Computed values

Task: estimate the r²SCAN result for BiZn2ScO6 (No. 146).
Answer: r2SCAN gap without the coupling 1.79 eV

Q: What does r²SCAN give for N2O3 (P212121)?
A: The r2SCAN gap without the coupling is 1.44 eV.

Q: What does r²SCAN give for Ba2(BO3)Cl (P-3m1)?
A: The r2SCAN gap without the coupling is 3.88 eV.

Task: estimate the r²SCAN result for K4AuI3 (Cmmm).
Answer: r2SCAN gap without the coupling 3.52 eV